Formula  Space group  Case  Functional  Result  expt.
Ta-Nb-W-Ru compound TaNb2WRu2  P4mm  +0.75% isotropic strain within the (110) plane  r2SCAN meta-GGA  unit-cell edge length a 3.190 angstrom; lattice parameter c 9.596 angstrom; density 12.80 g/cc; mean nearest-neighbor separation 2.733 angstrom; shortest Ru–X distance (X in the first shell) 2.714 angstrom; distance from Ru to its farthest first-shell neighbor 3.249 angstrom  -
rubidium tin tribromide  Pm-3m  -1% isotropic strain within the (111) plane  DFT (PBE)  unit-cell edge length a 5.867 angstrom; density 3.651 g/cc; mean nearest-neighbor separation 3.170 angstrom; shortest Rb–X distance (X in the first shell) 4.116 angstrom; distance from Rb to its farthest first-shell neighbor 4.182 angstrom; ε_⊥ (normal to the (111) plane) 1.365 %  -
Be2KBO3F2  R32  at a pressure of 5 GPa  r2SCAN meta-GGA  unit-cell edge length a 4.427 angstrom; lattice parameter c 15.58 angstrom; density 2.900 g/cc; mean nearest-neighbor separation 1.564 angstrom  Be2KBO3F2 (C2) at ambient pressure: density 2.4 g/cm³ (single crystal, direct density measurement)
Ti2Na2Sb2O  I4/mmm  -2.4% isotropic strain within the (001) plane  DFT (PBE)  unit-cell edge length a 4.048 angstrom; lattice parameter c 17.33 angstrom; density 4.690 g/cc; mean nearest-neighbor separation 2.578 angstrom; shortest Sb–X distance (X in the first shell) 2.896 angstrom; distance from Sb to its farthest first-shell neighbor 3.533 angstrom  unstrained Ti2Na2Sb2O (anti-K2NiF4 type, I4/mmm): a = 4.144, c = 16.561 Å
ordered W0.25Mo0.75STe  Pm  +1.5% isotropic strain within the (001) plane  rev-vdW-DF2  unit-cell edge length a 5.850 angstrom; unit-cell parameter b 3.395 angstrom; lattice parameter c 13.48 angstrom; density 6.888 g/cc; mean nearest-neighbor separation 2.530 angstrom; shortest Mo–X distance (X in the first shell) 2.424 angstrom  -
PbGeCSi  P3m1  at a pressure of 1.5 GPa  rev-vdW-DF2  unit-cell edge length a 3.573 angstrom; lattice parameter c 21.61 angstrom; density 6.673 g/cc; mean nearest-neighbor separation 2.222 angstrom; shortest Ge–X distance (X in the first shell) 2.312 angstrom; distance from Ge to its farthest first-shell neighbor 2.448 angstrom  -
Al3Ga3N5As  Cm  -2% isotropic strain within the (010) plane  DFT (PBE)  unit-cell edge length a 12.08 angstrom; unit-cell parameter b 3.350 angstrom; lattice parameter c 7.719 angstrom; density 4.806 g/cc; mean nearest-neighbor separation 1.970 angstrom; shortest Ga–X distance (X in the first shell) 1.954 angstrom  -
Ni-Ag-Zn compound Ni4AgZn5  P4/mmm  -  DFT (PBE)  unit-cell edge length a 2.741 angstrom; lattice parameter c 17.13 angstrom; density 8.638 g/cc; mean nearest-neighbor separation 2.541 angstrom; shortest Ag–X distance (X in the first shell) 2.741 angstrom; distance from Ag to its farthest first-shell neighbor 2.866 angstrom  -
iron(III) oxyfluoride  Pmn2_1  -  r2SCAN meta-GGA  unit-cell edge length a 3.014 angstrom; unit-cell parameter b 4.629 angstrom; lattice parameter c 4.672 angstrom; density 4.629 g/cc; mean nearest-neighbor separation 1.935 angstrom; shortest O–X distance (X in the first shell) 1.852 angstrom  FeOF (rutile, P42/mnm): density 4.53 g/cm³ (directly observed density)
In2Ga2NAs3  Pm  +1% biaxial strain in the (100) plane  DFT (PBEsol)  unit-cell edge length a 6.498 angstrom; unit-cell parameter b 3.908 angstrom; lattice parameter c 6.969 angstrom; density 5.705 g/cc; mean nearest-neighbor separation 2.303 angstrom; shortest In–X distance (X in the first shell) 2.181 angstrom  -
ordered Zn0.25Cd0.75O  P-43m  -1% isotropic strain within the (111) plane  DFT (PBE)  unit-cell edge length a 4.994 angstrom; density 6.222 g/cc; mean nearest-neighbor separation 2.086 angstrom; shortest Zn–X distance (X in the first shell) 2.006 angstrom; distance from Zn to its farthest first-shell neighbor 2.009 angstrom; ε_⊥ (normal to the (111) plane) 1.048 %  -
Pd-In compound Pd2In  P6_3/mmc  at a pressure of 6 GPa  DFT (PBE)  unit-cell edge length a 4.529 angstrom; lattice parameter c 5.580 angstrom; density 10.98 g/cc; mean nearest-neighbor separation 2.673 angstrom; mean distance d_avg of the 11 nearest atoms from the In site 2.837 angstrom  -